Computed values

compound	system	theory	remark	result
bare (10-10)-oriented β-Si3N4 surface	surface N atom (bonded to 3 Si; 2.0 Å below the adsorbate-free surface's top heavy atom; N-Si 1.73 to 1.75 Å) beside intact adsorbed O3, adsorbed at a surface density of 0.76 × 10¹⁴ per cm²	PBEsol ΔSCF on r2SCAN+rVV10 geometries	its lab check passed, but had no case like this; a bond of the surface opens	core-level N 1s binding energy (from the vacuum level of the adsorbate-free surface, calibrated to one measured line) 403.26 eV; core-level N 1s binding-energy shift (relative to the substrate's own line) -0.40 eV
adsorbate-free Ir (111) facet	N atom (in C8H20N2Si; bonded to H, C and Si) of reacted SiH2(NHtBu)2 (split into C8H20N2Si (on Ir) and 2 × H (on Ir)), adsorbed at a surface density of 0.63 × 10¹⁴ per cm²	PBEsol ΔSCF on r2SCAN+rVV10 geometries	its lab check passed, but had no case like this; other products may be lower	core-level N 1s binding energy (from the Fermi level, calibrated to one measured line) 397.79 eV
hydroxylated monoclinic ZrO2(-111), with 4.5 bridging OH per nm²	N atom (in C4H13HfN2O; bonded to 2 C and Hf) of the adsorbed product of the step O-Hf(NMe2)3* + H2O → O-Hf(NMe2)2(OH)* + HNMe2 (earlier: Hf(NMe2)4 binds at O-H and loses NMe2 as HNMe2), coverage 0.75 per nm²	HSE06 ΔSCF on r2SCAN+rVV10 geometries	its lab check passed, but had no case like this; the product may have lower forms	core-level N 1s binding energy (from the vacuum level of the adsorbate-free surface, calibrated to one measured line) 402.41 eV
fluorinated monoclinic HfO2(-111), with 18.3 F per nm²	N atom (bonded to 2 H and N, and to Hf of the surface; donating an H bond to F; one of 2 alike) of intact adsorbed N2H4, coverage 0.76 per nm²	HSE06 ΔSCF on r2SCAN+rVV10 geometries	its lab check passed, but had no case like this; the surface is metastable, as it has a lower form; a bond of the surface opens	core-level N 1s binding energy (from the vacuum level of the adsorbate-free surface, calibrated to one measured line) 407.94 eV
GaN(0001) with NH3 adsorbed on a quarter of the first-layer Ga atoms and NH2 on all the others	surface N atom (bonded to 3 H and Ga; donating 2 H bonds to N, donating an H bond to O; 0.1 Å below the adsorbate-free surface's top heavy atom) beside reacted acetic acid (split into C2H3O2 (with no bond to the surface) and H (on N)), adsorbed at a surface density of 0.95 × 10¹⁴ per cm²	PBEsol ΔSCF on r2SCAN+rVV10 geometries	its lab check passed, but had no case like this; the slab has an unscreened polarization field; the slab's own field lowers the top's lines by roughly 0.2 eV against the substrate's; other products may be lower	core-level N 1s binding energy (from the vacuum level of the adsorbate-free surface, calibrated to one measured line) 403.31 eV; core-level N 1s binding-energy shift (relative to the substrate's own line) 2.16 eV
fully NH-covered TiN(111), with NH on the N sites that continue the bulk lattice	surface N atom (bonded to 3 Ti, and to Ti of the adsorbate; level with the adsorbate-free surface's top heavy atom) beside the adsorbed product of the step N-Ti(NEtMe)3* + NH3 → N-Ti(NH2)(NEtMe)2* + HNEtMe (earlier: Ti(NEtMe)4 binds at N-H and loses NEtMe as HNEtMe), adsorbed at a surface density of 1.08 × 10¹⁴ per cm²	PBEsol ΔSCF on r2SCAN+rVV10 geometries	its lab check passed, but had no case like this; an idealized termination; the product may have lower forms	core-level N 1s binding energy (from the Fermi level, calibrated to one measured line) 396.15 eV; core-level N 1s binding-energy shift (relative to the substrate's own line) -1.29 eV